Computed values

Compound & Symmetry & System & Functional & Remark & top zone-centre optical mode [cm⁻¹] \\
\hline
ordered Ga₀.₅Al₀.₅P₀.₅As₀.₅ & Pmm2 & biaxial ε_∥ = +0.75%, (100) plane & PBEsol & without LO-TO splitting & 414 \\
GdAuOSe & P4/nmm & - & r2SCAN & without LO-TO splitting & 484 \\
Cd₂ScPd₃ & P4/mmm & - & PET-OMat-S (machine-learned potential) & without LO-TO splitting & 239 \\
Ru₂CoPt₄Ti & P4/mmm & - & PBEsol & not the ground state; without LO-TO splitting & 272 \\
Zr2Pd2InP & I-42d & - & PBEsol & without LO-TO splitting & 254 \\
ScFe3B2 & P6/mmm & - & PBEsol & without LO-TO splitting & 691 \\
C2H3P & Cmc21 & - & rVV10 & without LO-TO splitting & 2956 \\
Lu₃SbO₃ & C2/m & - & SevenNet-l3i5 (machine-learned potential) & without LO-TO splitting & 488 \\
NiCuAl2 & Cmme & - & PBEsol & without LO-TO splitting & 444 \\
V7Cu & Im-3m & - & HSE06 & without LO-TO splitting & 316 \\
MgZrPd₂ & P6₃/mmc & - & EAM (force field) & doubtful: it relaxed to a cell whose proportions differ from the given one's by over 8%; without LO-TO splitting & 353 \\
LaMnSiN & P4/nmm & - & LDA & without LO-TO splitting & 733 \\
GaAl₄N₂As₃ & I-4m2 & - & SG4 & without LO-TO splitting & 513 \\
Ag₃O₂ & R-3m & - & PBEsol & without LO-TO splitting & 564 \\
Ti₄CoGa₃ & P4/mmm & - & PET-OMat-S (machine-learned potential) & without LO-TO splitting & 256 \\
Hf₄CdC₃ & P6₃/mmc & - & PET-OMAD-S (machine-learned potential) & without LO-TO splitting & 627 \\
AcFeO₆I & P312 & - & SevenNet-0 (machine-learned potential) & without LO-TO splitting & 543 \\
V₅S₂ & I4/mmm & - & rVV10 & without LO-TO splitting & 355 \\
U2PtC2 & I4/mmm & - & PBEsol & without LO-TO splitting & 633 \\
CaLa₂O₄ & Fd-3m & - & PBEsol & without LO-TO splitting & 478 \\
Ni₂GeS₄ & Fd-3m & - & PBEsol & without LO-TO splitting & 341 \\
RbCuMnTe₂ & I-4m2 & - & MACE-MPA-0 (machine-learned potential) & without LO-TO splitting & 178 \\
C₅H₅N₃O & P-1 & pressure: 2 GPa & MACE-MPA-0+D3(BJ) (machine-learned potential) & without LO-TO splitting & 3538 \\
GaAl5P5N & P3m1 & - & PET-OMat-S (machine-learned potential) & without LO-TO splitting & 580 \\
ordered Mg₀.₅Zn₀.₅S₀.₂₅Te₀.₇₅ & R3m & - & PET-OMAD-S (machine-learned potential) & without LO-TO splitting & 361 \\
TaRh & Pmma & - & PET-OMat-S (machine-learned potential) & without LO-TO splitting & 189 \\
La₄AsSe₇ & P-4m2 & - & r2SCAN & without LO-TO splitting & 179 \\
Cd₅BeS₅Te & P3m1 & - & MACE-MPA-0 (machine-learned potential) & without LO-TO splitting & 557 \\
ordered Mg₀.₅Zn₁.₅CuSi & P3m1 & - & PET-OMat-S (machine-learned potential) & without LO-TO splitting & 325 \\
C8H32N4O16P4 & I-4 & at 4 GPa & rVV10 & without LO-TO splitting & 3342 \\
Sc8Au6InGa & C2/m & - & PET-OMAD-S (machine-learned potential) & without LO-TO splitting & 239 \\
CSe₂ & P4₂/mnm & pressure: 2 GPa & HSE06+D3 & without LO-TO splitting & 1312 \\